Calculated properties

[r2SCAN meta-GGA] monoclinic Ti2V2CN in C2/m, ε_biax = +1% in the (001) plane: DOS within ~0.4 eV of EF = 0.615 states/eV per atom, E(ε) − E(0) = 3.318 meV atom⁻¹, average in-plane stress (tensile positive) = 4.592 GPa